compound & space group & system & theory & remark & surface energy [J/m²] \\
\hline
(102)-oriented Cu$_{4}$TlS$_{3}$ surface & #123 & - & r²SCAN & - & 0.26 \\
(12$\bar{3}$2)-oriented GaPd$_{3}$Li$_{4}$ surface & #166 & - & r²SCAN & - & 1.06 \\
(001)-oriented Cd$_{3}$MgTe$_{4}$ surface & #38 & - & r2SCAN+rVV10 & - & 0.46 \\
(010)-oriented Fe$_{2}$Mn$_{5}$ surface & #15 & - & r²SCAN & - & 1.98 \\
(21$\bar{3}$0)-oriented Ga$_{2}$FeHf$_{6}$ surface & #189 & no spin & GGA-PBEsol & - & 1.99 \\
(11$\bar{1}$)-oriented ZrIn$_{7}$Ag$_{8}$Te$_{8}$Se$_{8}$ surface & #5 & - & r2SCAN+rVV10 & perhaps lowered by a distortion & 0.36 \\
(110)-oriented Pd$_{2}$CaP$_{2}$ surface & #139 & - & r2SCAN+rVV10 & - & 1.23 \\
PdV47N24 & Cm & (11-1) surface & r²SCAN & - & 2.65 \\
(10$\bar{1}$2)-oriented Ir$_{3}$Sc$_{5}$ surface & #193 & - & r²SCAN & - & 1.25 \\
(112)-oriented Al$_{24}$Ti$_{7}$Sr surface & #123 & - & r²SCAN & - & 1.47 \\
(211)-oriented Cu$_{4}$PdGd surface & #216 & - & r²SCAN & - & 1.57 \\
(001)-oriented AlGaMg surface & #62 & - & r²SCAN & - & 0.86 \\